Formula; Case; Theory; Remark; Result
an N dangling bond (backed by two Si) with Se in place of the N near the interface of Si3N4 on the polar faces of Al0.25Ga0.75N; 1.8 Å into the amorphous Si3N4 from interface 2, the N face, (000-1), of Al0.25Ga0.75N against Si3N4; TASK; "one site in one model; the glass itself may hold the carrier; the same calculation in HSE06 missed its lab check"; ε(+1/0) − E_VBM, Al0.25Ga0.75N 0.86 eV
interstitial hydrogen near the interfaces of SiO2 with the two polar faces of Al0.25Ga0.75N; 3.6 Å into amorphous SiO2 from interface 1 (metal-polar Al0.25Ga0.75N(0001)/SiO2), bonded to 1 O at charge +1 and to 1 Si at charge -1; HSE06; "one site in one model; one charge is only metastable; the defect moves or rebonds away from this site; not converged with the cell's size; its depth differs with its charge; this method missed its lab check"; "ε(+1/0) − E_VBM, Al0.25Ga0.75N 4.50 eV; depth of the (+1/0) level below the Al0.25Ga0.75N conduction band minimum -0.78 eV; E(+1/0) − E_V, with E_V of amorphous SiO2 5.51 eV; trap level (+1/0) below E_C of a-SiO2 1.96 eV"
N on O's site near the interface of Al2O3 on Al0.25Ga0.75N(0001); 0.7 Å into the amorphous Al2O3 from interface 1, the Ga face, (0001), of Al0.25Ga0.75N against Al2O3, at a site bonded to 2 Al + 1 Ga; r²SCAN; "one site in one model; the glass itself may hold the carrier; the same calculation in HSE06 missed its lab check"; "ε(+2/+1) − E_VBM, Al0.25Ga0.75N 0.04 eV; ε(+1/0) − E_VBM, Al0.25Ga0.75N 0.61 eV"